First-principles data

With the study of adsorption in HSE06+D4 (starting from r2SCAN+rVV10's structures), we obtain for the cubic beryllium telluride(110) surface in F-43m (slab: large) an adsorption energy of NH3 by HSE06+D4 of -1.73 eV.
Calculations on the trigonal KNb8O14(0001) surface in P-3m1 with the study of adsorption in HSE06+D4 (starting from r2SCAN's structures) yield an adsorption energy of NH3 by HSE06+D4 of -1.34 eV.